tetragonal Ga2Ni2Sr(100) surface (P4/nmm, no. 129) (6.3 Å film) was studied in OFR2, where its density of states within about 0.2 eV of the Fermi level equals 0.514 states/eV per atom.
Within SG4, the (11-20) surface of LuLaO2 (R-3m) (8.4 Å film) is found to have a density of states within about 0.2 eV of the Fermi level of 0.530 states/eV per atom.
trigonal Sn6CuAu5(10-10) surface (P-31m, no. 162) (6.4 Å film) was studied in GGA-PBEsol, where its density of states within about 0.2 eV of the Fermi level equals 0.607 states/eV per atom.
Within r²SCAN, tetragonal Co2SrGeP(100) surface (I4mm, no. 107) (3.8 Å film) is found to have a density of states within about 0.2 eV of the Fermi level of 0.702 states/eV per atom.
Within GGA-PBEsol, the (110) surface of Ta5Nb3 (P4/mmm) (11.6 Å film) is found to have a density of states within about 0.2 eV of the Fermi level of 1.280 states/eV per atom.
tetragonal IrTaCa(100) surface (P4/nmm, no. 129) (6.7 Å film) was studied in r²SCAN, where its density of states within about 0.2 eV of the Fermi level equals 1.184 states/eV per atom.
Within HSE, a (110) film of PdAl (about 10 Å thick) is found to have a density of states within about 0.2 eV of the Fermi level of 0.359 states/eV per atom.
Within r²SCAN, orthorhombic GaPt2Sc2(100) surface (Immm, no. 71) (8.5 Å film) is found to have a density of states within about 0.2 eV of the Fermi level of 0.688 states/eV per atom.
Within r²SCAN, trigonal ordered TaW4.5Mo0.5(10-10) surface (P-3m1, no. 164) (11.6 Å film) is found to have a density of states within about 0.2 eV of the Fermi level of 0.524 states/eV per atom.
cubic nickel digermanide(110) surface (Fm-3m, no. 225) (10.0 Å film) was studied in GGA-PBEsol, where its density of states within about 0.2 eV of the Fermi level equals 0.410 states/eV per atom.
Within HSE, cubic Cr2WTa (Fm-3m, no. 225) is found to have a density of states within about 0.2 eV of the Fermi level of 0.541 states/eV per atom and a mean Fermi velocity of 5.750 10⁵ m/s.
rhombohedral Mo4NbTa2Ti(11-20) surface (R-3m, no. 166) (6.8 Å film) was studied in HSE12, where its density of states within about 0.2 eV of the Fermi level equals 0.715 states/eV per atom.